crystal	symmetry	system	theory	work function [eV]
(001) BaAgBi surface	P4/nmm, no. 129	-	r²SCAN	2.18
Th2PaSbO5	P4/nmm	(001) surface	r2SCAN+rVV10	5.48
(101) VMo surface	P4/nmm, no. 129	-	PBE	4.14
Ba2ThC6	C2/m	(112) surface	r2SCAN+rVV10	2.11
BaPdH	Cmcm	(010) surface	r²SCAN	1.85
Cs3Ir4Sn4	I-43m	(110) surface	r2SCAN+rVV10	1.88
(110) Li2BaPd2 surface	I4/mmm, no. 139	-	r²SCAN	2.66
(10-10) LaRhPb surface	P-62m, no. 189	-	PBE	2.98